Calculations on K3B9C19N4 (P-6m2) with DFT (r2SCAN) yield a bulk modulus B0 of 92 GPa. Calculations on Hf4Zr16O37S (P1) with DFT (r2SCAN) yield a bulk modulus B0 of 166 GPa. With r²SCAN+D4, we obtain for NbO(AsO4) (P4/n) a bulk modulus B0 of 63 GPa. With r²SCAN+rVV10, we obtain for Ge15Se2 (P-3m1) a bulk modulus B0 of 70 GPa. With r²SCAN+rVV10, we obtain for NaAcOTe (P4/nmm) a bulk modulus B0 of 52 GPa. With DFT (r2SCAN), we obtain for Pd3Se8 (R-3) a bulk modulus B0 of 62 GPa. With r²SCAN+rVV10, we obtain for CuInHfS4 (Imma) a bulk modulus B0 of 87 GPa. Calculations on CaNdAlO4 (Cmcm) with DFT (r2SCAN) yield a bulk modulus B0 of 174 GPa. Calculations on LiCl·H2O (Pmma) with r²SCAN+rVV10 yield a bulk modulus B0 of 32 GPa. With DFT (r2SCAN), we obtain for Pt3Ga2GeSi3 (Imm2) a bulk modulus B0 of 152 GPa. With DFT (r2SCAN), we obtain for BeThO3 (Pm-3m) a bulk modulus B0 of 250 GPa. With DFT (r2SCAN), we obtain for KTaSi2O7 (P4bm) a bulk modulus B0 of 122 GPa. Calculations on Ca5(PO4)3F (P63/m) with DFT (r2SCAN) yield a bulk modulus B0 of 95 GPa. When it is measured, the bulk modulus is 94 GPa (apatite, powder, natural mineral, isotropic compact, extrapolated from high pressure to full density, ultrasonic wave propagation). With r²SCAN+rVV10, we obtain for Na2LiSb (F-43m) a bulk modulus B0 of 28 GPa. With r²SCAN+rVV10, we obtain for BaCu2SnSe4 (Ama2) a bulk modulus B0 of 44 GPa. With r²SCAN+rVV10, we obtain for In2AsTe (P-3m1) a bulk modulus B0 of 31 GPa. With DFT (r2SCAN), we obtain for KGd2H2S2 (R-3m) a bulk modulus B0 of 54 GPa. Calculations on CoGa5O9 (P-1) with DFT (r2SCAN) yield a bulk modulus B0 of 186 GPa. With DFT (r2SCAN), we obtain for HfTi2SiC2 (P63/mmc) a bulk modulus B0 of 188 GPa. Calculations on Sr24MoSi7O8 (Pm) with r²SCAN+rVV10 yield a bulk modulus B0 of 50 GPa. Calculations on AgMgCl3 (R-3) with r²SCAN+rVV10 yield a bulk modulus B0 of 46 GPa. Calculations on NbRhSn half-Heusler with DFT (r2SCAN) yield a bulk modulus B0 of 170 GPa. Calculations on NbGaGe (Cmcm) with DFT (r2SCAN) yield a bulk modulus B0 of 145 GPa. Calculations on NiP (Cmc21) with DFT (r2SCAN) yield a bulk modulus B0 of 167 GPa.